rhombohedral Bi2Se3 in R-3m, interstitial N / DD-RSH-CAM / distance from the N atom to its nearest neighbour, Se (charge +3): 1.66 Å / distance from the N atom to its nearest neighbour, Se (charge +2): 1.72 Å / distance from the N atom to its nearest neighbour, Se (charge -1): 1.86 Å